Computed values

Crystal & Space group & System & Method & Remark & ε(+1/0) − E$_{v}$ [eV] & E$_{c}$ − ε(+1/0) [eV] \\
\hline
W$_{2}$O$_{11}$P$_{2}$ & Pnma & fluorine replacing oxygen, site 4c at 0.49 0.25 0.11 & r²SCAN with HSE06 band edges & further charges may be stable & 3.06 & 0.90 \\